Computed values

- fluorinated monoclinic HfO2(-111) surface (18.3 F/nm²), N atom (bonded to 2 C and Si, and to Hf of the surface; one of 2 alike) of intact adsorbed SiH(NMe2)3, coverage 0.76 × 10¹⁴ cm⁻²: PBEsol ΔSCF on r2SCAN+rVV10 geometries (remark: its lab check passed, but had no case like this; the surface is metastable, as it has a lower form; a bond of the surface opens) N 1s core-level binding energy (CLBE, from the surface's pre-adsorption vacuum level, aligned to one measured peak) 406.65 eV